Calculated properties

formula; case; method; remark; quadrupole coupling C_Q of ⁷¹Ga [MHz]
amorphous InGaZnO4 of low density (4.75 g/cm³); "Ga atom (bonded to 4 O; 3.12 Å from the defect) at an O vacancy (charge 0; the missing O was bonded to 1 In and 2 Zn; nearest metals In at 2.0 Å, Zn at 2.2 Å, Zn at 2.6 Å, Ga at 3.1 Å and Ga at 3.3 Å)"; LAK on r²SCAN geometries; "such values missed their lab check; a learned potential made the glass; includes a lasting rearrangement of the glass"; 20.3